Calculated properties

Pd₆Tl₂B (P4/mmm), without spin polarization | r2SCAN | heat of formation: -0.26 eV/atom
PdCuPb (P6₃/mmc) | r2SCAN+rVV10 | heat of formation: 0.01 eV/atom
Na2Pd3Ge (R-3m) | r2SCAN+rVV10 | heat of formation: -0.39 eV/atom
SrAl4 (I4/mmm) | r2SCAN | heat of formation: -0.26 eV/atom
ZrGeSb (Pnma) | PBEsol | heat of formation: -0.64 eV/atom
Pt₃In₄ (C2/m) | r2SCAN | heat of formation: -0.52 eV/atom
ZrCuAs₂ (P4/nmm) | r2SCAN | heat of formation: -0.68 eV/atom
ReRh₂Ir (I4/mmm) | r2SCAN | heat of formation: -0.06 eV/atom
Ba₃HfTi₂O₉ (P-3m1) | r2SCAN+rVV10 | heat of formation: -3.56 eV/atom
LaNiBi (P6₃/mmc) | r2SCAN+rVV10 | heat of formation: -0.70 eV/atom
Rh₂Ge (Pnma) | r2SCAN | heat of formation: -0.47 eV/atom
BaAl2Si2 (I4/mmm) | r2SCAN | heat of formation: -0.36 eV/atom
Li₂BaCaH₆ (P4/mmm) | r2SCAN | heat of formation: -0.58 eV/atom
Sc₃TiAs₄ (Pm-3m) | r2SCAN+rVV10 | heat of formation: -1.43 eV/atom
K2ZrBr2Cl4 (P4/mnc) | r2SCAN+rVV10 | heat of formation: -2.15 eV/atom
MgTiF₆ (magnesium hexafluorotitanate) (R-3) | r2SCAN | heat of formation: -3.77 eV/atom
GaSbO4 (Cmmm) | r2SCAN+rVV10 | heat of formation: -1.87 eV/atom
LaRh (P6₃/mmc) | PBE | heat of formation: -0.74 eV/atom [measured: LaRh (Cmcm): formation enthalpy -113 kJ/mol (298 K, high temperature calorimetry)]
Pb₂Sn(PO₄)₂ (C2/c) | vdW-DF3-opt2 | heat of formation: -1.98 eV/atom
Ca3Pd15Sb2 (P4/mmm) | r2SCAN | heat of formation: -0.48 eV/atom
ordered Ga₀.₅Al₀.₅Sb (I-42d) | r2SCAN+rVV10 | heat of formation: -0.22 eV/atom
Ca₂PtIn (Fm-3m) | PBE | heat of formation: -0.58 eV/atom
RbGeBr₃ (rubidium germanium bromide) (Pc) | r2SCAN+rVV10 | heat of formation: -1.18 eV/atom
SrS3 (P-421m) | r2SCAN | heat of formation: -1.19 eV/atom
BaCu (Cmcm) | r2SCAN | heat of formation: 0.01 eV/atom
HoNiCuSi₂ (P4/nmm) | r2SCAN | heat of formation: -0.76 eV/atom
Ti₃As₂S₆ (R-3m) | r2SCAN+rVV10 | heat of formation: -1.23 eV/atom
TlZn₂₆S₂₆F (P1) | r2SCAN | heat of formation: -0.98 eV/atom
KCo₂P₂ (I4/mmm) | r2SCAN | heat of formation: -0.58 eV/atom
CaZnP2O7 (P21) | r2SCAN+rVV10 | heat of formation: -2.59 eV/atom
Gd₃Pd (Pnma) | r2SCAN | heat of formation: -0.43 eV/atom
LaCu4Al8 (I4/mmm) | r2SCAN | heat of formation: -0.33 eV/atom